Computed values

crystal & space group & case & method & remark & result \\
\hline
Zr$_{4}$NO(110) & I4$_{1}$md, tetragonal & d$_{slab}$ = 5.4 Å & DFT (r2SCAN) & - & E$_{vac}$ − E$_{F}$ 3.5 eV \\
La$_{2}$AgBi & P4/mmm, tetragonal & neutral Bi-site vacancy ($\mathrm{V_{Bi}}$), 32-atom supercell & DFT (LDA) & - & DOS near E$_{F}$ (about ±0.4 eV) 0.932 states/eV per atom \\
Ca$_{2}$SnBiO$_{6}$ & R3, rhombohedral & - & mBEEF & - & DOS near E$_{F}$ (about ±0.4 eV) 0.207 states/eV per atom \\
Sc$_{2}$Hf$_{2}$N$_{3}$(110) & C2/m, monoclinic & d$_{slab}$ = 9.1 Å & DFT (LDA) & doubtful: it includes the strain energy of another functional's geometry & surface energy σ 2.9 J/m^2 \\
4Hb-TaS$_{2}$ & - & Nb atom occupying a Ta lattice site ($\mathrm{Nb_{Ta}}$) (site 1 of 2), 1 out of 12 & DFT (r2SCAN) & doubtful: it includes the strain energy of another functional's geometry & substitution energy 0.0 eV \\
Rh$_{4}$Pd & - & (001) thin film, parent-cubic {110} orientation, thickness of about 14 Å, with replacement of the outermost rhodium by cobalt & HISS & - & DOS near E$_{F}$ (about ±0.2 eV) 0.348 states/eV per atom; spin polarization near the Fermi level -51.80 %; maximum spin magnetic moment on a single atom 2.474 Bohr magnetons \\
In$_{3}$Ga$_{5}$Se$_{6}$S$_{2}$ & Pm, monoclinic & Si atom occupying a Ga lattice site ($\mathrm{Si_{Ga}}$) (site 4 of 5), 1 out of 10 & DFT (LDA) & doubtful: it includes the strain energy of another functional's geometry & substitution energy 1.5 eV \\
Cs$_{3}$GaF$_{6}$ & R$\bar{3}$, rhombohedral & - & HISS+SOC & - & computed band gap E$_{g}$ 9.1 eV \\
CaAl$_{3}$Ge & P1, triclinic & Sr atom occupying a Ca lattice site ($\mathrm{Sr_{Ca}}$), 1 out of 5 & DFT (PBEsol) & - & DOS near E$_{F}$ (about ±0.4 eV) 0.429 states/eV per atom \\
Ag$_{2}$CuAl$_{2}$ & R3m, rhombohedral & - & r2SCAN+SOC & - & DOS near E$_{F}$ (about ±0.4 eV) 0.279 states/eV per atom \\
inverse perovskite Sc$_{3}$InN & - & - & DFT (r2SCAN) & - & DOS near E$_{F}$ (about ±0.4 eV) 0.455 states/eV per atom \\
Al$_{5}$P$_{4}$Sb & I$\bar{4}$, tetragonal & neutral native P interstitial ($\mathrm{P_{i}}$), 40-atom supercell & rMS-RPBEl & - & cell spin magnetic moment 1 Bohr magnetons; maximum spin magnetic moment on a single atom 0.252 Bohr magnetons \\
fcc Ni(110) & - & d$_{slab}$ = 12.2 Å & DFT (r2SCAN) & - & DOS near E$_{F}$ (about ±0.2 eV) 1.210 states/eV per atom; spin polarization near the Fermi level -76.77 %; maximum spin magnetic moment on a single atom 0.856 Bohr magnetons \\
TaIrSi & Pnma, orthorhombic & W atom occupying a Ta lattice site ($\mathrm{W_{Ta}}$), 1 out of 8 & DFT (r2SCAN) & - & DOS near E$_{F}$ (about ±0.4 eV) 0.316 states/eV per atom \\
MgCd$_{7}$Te$_{8}$ & Cm, monoclinic & S atom occupying a Te lattice site ($\mathrm{S_{Te}}$) (site 3 of 8), 1 out of 24 & DFT (r2SCAN) & - & substitution energy -0.3 eV \\
Mn$_{2}$FeCo$_{7}$ & P1, triclinic & - & MEAM (force field) & - & bulk modulus B 194 GPa \\
CoPt3 & Pm-3m & (111) surface, 6.6 Å film & SCAN+rVV10 & doubtful: it includes the strain energy of another functional's geometry & surface energy σ 1.8 J/m^2 \\
In$_{5}$GaN$_{2}$As$_{4}$ & Cm, monoclinic & - & DFT (PBEsol) & - & atomic volume 23 Å^3/atom \\
YTaN$_{2}$O(010) & Pmc2$_{1}$, orthorhombic & d$_{slab}$ = 18.4 Å & r2SCAN+D3(BJ) & doubtful: it includes the strain energy of another functional's geometry & surface energy σ 1.2 J/m^2 \\
InSbO3 & R-3 & sheet, 2 layers & rev-vdW-DF2 & - & electron affinity χ 2.6 eV \\
La2Y3ScTe6 & P-1 & neutral La interstitial, 36-atom cell & DFT (r2SCAN) & - & DOS near E$_{F}$ (about ±0.4 eV) 0.677 states/eV per atom \\
corundum-type V2O3 & R-3c & Pb substituting for V, 1 in 16 & DFT (r2SCAN) & - & DOS near E$_{F}$ (about ±0.4 eV) 0.411 states/eV per atom; spin polarization near the Fermi level 99.54 %; cell spin magnetic moment 29 Bohr magnetons; maximum spin magnetic moment on a single atom 1.724 Bohr magnetons \\
Heusler TiCo$_{2}$Al & - & Pt atom occupying a Co lattice site ($\mathrm{Pt_{Co}}$), 1 out of 16 & DFT (r2SCAN) & - & substitution energy -1.2 eV \\
V$_{2}$W$_{6}$CN$_{7}$ & P3m1, trigonal & - & PBEsol+DMFT & - & largest paramagnetic-state d-shell local moment at long times 0.170 Bohr magnetons; largest instantaneous d-electron local moment 1.728 Bohr magnetons \\